Calculated properties

r²SCAN run on cubic magnesium hexafluorozirconate finished: energy of formation = -4.0 eV per atom